Calculated properties

[r²SCAN] HfAu₈ (I4/mmm, #139): interband ε2 at 0.5 eV = 114, interband ε2 at 0.75 eV = 62, interband ε2 at 1 eV = 46, interband ε2 at 1.25 eV = 29, interband ε2 at 1.5 eV = 18, interband ε2 at 2 eV = 12
[r²SCAN] Co₂Ni₂Ir (C2/m, #12): interband ε2 at 0.5 eV = 121, interband ε2 at 0.75 eV = 73, interband ε2 at 1 eV = 55, interband ε2 at 1.25 eV = 46, interband ε2 at 1.5 eV = 35, interband ε2 at 2 eV = 27
[r²SCAN] LaYPtCu (Amm2, #38): interband ε2 at 0.5 eV = 74, interband ε2 at 0.75 eV = 46, interband ε2 at 1 eV = 31, interband ε2 at 1.25 eV = 24, interband ε2 at 1.5 eV = 15, interband ε2 at 2 eV = 10
[r²SCAN] HfCd2In (P4/mmm): interband ε2 at 3 eV = 14, interband ε2 at 5 eV = 12
[r²SCAN] La₈NiGa₂ (C2/m, #12): interband ε2 at 3 eV = 12, interband ε2 at 5 eV = 4.8
[r²SCAN] Ti₂Rh₃Sn (P3̄m1, #164): interband ε2 at 0.5 eV = 74, interband ε2 at 0.75 eV = 45, interband ε2 at 1 eV = 22, interband ε2 at 1.25 eV = 20, interband ε2 at 1.5 eV = 19, interband ε2 at 2 eV = 17
[r²SCAN] Y₂IrPtIn₄ (Amm2, #38): interband ε2 at 3 eV = 14, interband ε2 at 5 eV = 7.9
[r²SCAN] Sc₂Rh₅GeSi₂ (P4/mbm, #127): interband ε2 at 0.5 eV = 34, interband ε2 at 0.75 eV = 27, interband ε2 at 1 eV = 24, interband ε2 at 1.25 eV = 20, interband ε2 at 1.5 eV = 17, interband ε2 at 2 eV = 16
[r²SCAN] FeRhPt₂ (Cmmm, #65): interband ε2 at 0.5 eV = 78, interband ε2 at 0.75 eV = 53, interband ε2 at 1 eV = 42, interband ε2 at 1.25 eV = 44, interband ε2 at 1.5 eV = 41, interband ε2 at 2 eV = 29
[r²SCAN] Ag₁₂Ga₃Sn (P4/mmm, #123): interband ε2 at 3 eV = 7.4, interband ε2 at 5 eV = 3.8
[r²SCAN] BaPdPtAl₅ (Imm2, #44): interband ε2 at 0.5 eV = 36, interband ε2 at 0.75 eV = 36, interband ε2 at 1 eV = 36, interband ε2 at 1.25 eV = 28, interband ε2 at 1.5 eV = 21, interband ε2 at 2 eV = 15
[r²SCAN] Mn₂Si (I4/mmm, #139): interband ε2 at 3 eV = 20, interband ε2 at 5 eV = 8.3